Computed values

crystal  symmetry  functional  width of the hyperbolic region [eV]  ⟨ε2^inter⟩ (800–2500 nm)
orthorhombic N2SiZr4  Cmcm  r2SCAN  0.00  37
tetragonal PdRh4Zn5  P4/mmm  r2SCAN  0.00  21
rhombohedral BaCaPd2  R-3m  r2SCAN  0.00  30
orthorhombic CuIn3  Pnma  r2SCAN  0.00  94
HfZrAg2Ge4  P4mm  r2SCAN  0.00  37
orthorhombic La3NiPd3  Imm2  r2SCAN  0.00  30
rhombohedral Ag4CuS2  R-3m  r2SCAN  0.00  4.3
tetragonal Au2InLa3  P4/mmm  r2SCAN  0.00  36
tetragonal BaCu2  I41/amd  r2SCAN  0.00  29
tetragonal Ge2Pd2Sm  I4/mmm  r2SCAN  0.00  25
monoclinic Au6SnY  C2/m  r2SCAN  0.00  62
tetragonal LaPt2ScZn  I-4m2  r2SCAN  0.00  39
orthorhombic CuLa2Ni  Amm2  r2SCAN  0.00  39
orthorhombic Mg14SbZn  Amm2  r2SCAN  0.00  89
LaAu2GaAl  P4/nmm  r2SCAN  0.00  28
hexagonal C2GaMo4Si  P-6m2  r2SCAN  0.00  33
monoclinic AgBi  P21/m  r2SCAN+rVV10  0.00  32
orthorhombic AuNi3Y4  Pmm2  r2SCAN  0.00  36
orthorhombic Ba3Ga4Zn4  Immm  r2SCAN  0.00  30
tetragonal AgPt4Sn3Sr2  P-4m2  r2SCAN  0.00  31
orthorhombic Mo8TaV3  Cmmm  r2SCAN  0.00  46
monoclinic P2Pd7Sb2Sr  C2/m  r2SCAN  0.00  32
CaLa3Mg2  P4/mmm  r2SCAN  0.00  43
orthorhombic Ag5GaMg6  Cmmm  r2SCAN  0.00  42